DFT results

reaction Rh(EtCp)(cod)* → Rh(cod)* + (EtCp)* on Rh(211), cod: 1,5-cyclooctadiene by rev-vdW-DF2 (remark: this method missed its lab check; the barrier may be far too high, as the path may not begin at the reactant's lowest pose) → activation barrier from the adsorbed reactant 0.45 eV, energy of the transition state relative to the gas-phase reactant -2.79 eV
amorphous In-Zn oxide (In:Zn = 1:3), O atom (bonded to 4 Zn; 2.91 Å from the defect) at interstitial H (charge +1; as a hydroxyl; nearest metals Zn at 2.5 Å, Zn at 2.5 Å, Zn at 2.5 Å, Zn at 2.6 Å and Zn at 2.7 Å) by HSE06 on r2SCAN geometries (remark: such values missed their lab check; a learned potential made the glass) → quadrupole coupling C_Q of ¹⁷O -3.33 MHz